Simulation summary

2H-MoSe2 (P63/mmc) substitutionally doped with technetium to 6.7×10²⁰ cm⁻³ (4.17% of the molybdenum sites), bulk layered crystal, periodic array of neutral dopants, at the undoped r2SCAN+rVV10 lattice, site symmetry mm2, no spin-orbit coupling by TASK on r2SCAN+rVV10 geometries (remark: not checked against measurements; another form is close in energy, and other methods may prefer it) → energy of the conduction valley at 0.25 of the way from K to H relative to the band edge (undoped host) 0.033 eV, depth of the valence valley at K below the valence band edge (undoped host) 0.329 eV, change on doping in the depth of the valence valley at K below the valence band edge -0.005 eV